Simulation summary

Task: estimate the DFT-r2SCAN result for Ta2Fe3Ge (tantalum iron germanide) (P63/mmc).
Answer: cell volume per atom 14 Å3/atom

Task: estimate the DFT-r2SCAN result for LuSnSbO6 (P312).
Answer: G-modulus 83 GPa and Young's modulus (Y) 214 GPa

Task: estimate the r²SCAN+rVV10 result for Cs4AuCl3 (Cmmm).
Answer: total magnetic moment per atom 0.0 μ_B/atom

Task: estimate the DFT-r2SCAN result for IrPt3Al2 (Pmma).
Answer: G-modulus 110 GPa and Young's modulus (Y) 287 GPa

Q: What does RPBE give for SrPd6As4 (strontium palladium arsenide) (P-6m2) (remark: +4.73 eV and +4.24 eV on other faces)?
A: The C adsorption energy minus CO adsorption energy (RPBE) is 4.70 eV.

Task: estimate the DFT-r2SCAN result for La3FeO6 (lanthanum iron oxide) (Cmc21).
Answer: G-modulus 46 GPa and Young's modulus (Y) 124 GPa

Q: What does DFT-r2SCAN give for Sc6Sb5Te (C2/m)?
A: The elongation of the equilibrium crystal shape is 1, the flatness of the crystal's equilibrium form is 1.001, the surface energy weighted by Wulff facet area fractions is 0.54 J m-2, the formation energy of a 5 nm nanoparticle is -1.049 eV per atom and the equilibrium morphology sphericity is 0.81.

Experimentally, CuInS1.5Se0.5 (alloy, I-42d) has a band gap of 1.3 eV (film, spray pyrolysis).
Task: estimate the DD-r²SCANH with spin-orbit coupling result for Cu2In2SeS3 (C2).
Answer: theoretical band-gap energy 0.9 eV

Q: What does r²SCAN with spin-orbit coupling, ΔSCF scaled to measurement give for Mg2Ge3O8 (C2/m)?
A: The Sb³⁺ A-band absorption energy is 3.49 eV and the Sb³⁺ emission energy is 2.22 eV.

Q: What does DFT-r2SCAN give for Y16Rh15As (yttrium rhodium arsenide) (Fm-3m)?
A: The E_form is -0.9 eV per atom.

Task: estimate the DFT-r2SCAN result for a H interstitial in AlSiCN (P3m1).
Answer: interstitial hydrogen binding energy -2.68 eV, volume change on inserting one H atom 2.1 Å³ and M_tot(host cell + one H atom) − M_tot(host cell) 1 μB

Q: What does DFT-r2SCAN give for TiHCl (R-3m)?
A: The maximum local magnetic moment is 0.86 μB, the μ_0M_s is 0.00 T and the FM stabilisation energy against the most favourable competing order is -46 meV per magnetic atom.